1. LaF3 in P-3c1, electrons: HSE06 + SOC (remark: The electrons are so heavy that they may hop rather than move in bands, which the calculation assumes) Seebeck coefficient at 300 K (doping 1e+18 per cm³) -821 μV/K, Seebeck coefficient at 300 K (doping 1e+19 per cm³) -622 μV/K, Seebeck coefficient at 300 K (doping 1e+20 per cm³) -424 μV/K, Seebeck coefficient at 300 K (doping 1e+21 per cm³) -224 μV/K
2. Ba2BiInS5 in Cmc21, #36: HSE06 + SOC undoped Seebeck coefficient with scattering by density of states (900 K) -314 μV/K
3. Cd3(AsO4)2 in P21/c, interstitial O: r²SCAN with HSE06 band edges zero phonon line (electron capture at charge +1) 2.37 eV
4. BaAu2SiTe4 in I-42m, #121: r²SCAN+rVV10 quadrupole coupling size (Au) 275 MHz, highest NQR line (Au) 137 MHz
5. Hf2ZrIrAu2Ga3 in Amm2, 197Au Mössbauer spectrum: r²SCAN quadrupole splitting (Au) -0.91 mm/s, field gradient Vzz (Au) -8.51 ×10²¹ V/m², field gradient's asymmetry (Au) 0.19
6. MgAl2O4 (100)/SrO (100) stack: r²SCAN+rVV10 shortest distance across 1.94 Å
7. CaZr2TeO8 in Cmmm, Nb on Zr's site, in the growth that favours it most: r²SCAN with HSE06 band edges formation energy with Fermi level at valence band top (charge +1) -1.94 eV, formation energy with Fermi level at valence band top (charge -1) 4.14 eV
8. witherite (barium carbonate) in Pnma, #62, O-site S (S_O), growth environment most conducive to this defect, lattice site 4c (0.09, 0.25, 0.6): r²SCAN with HSE06 band edges (remark: further charges may be stable) formation energy with Fermi level in mid gap 0.85 eV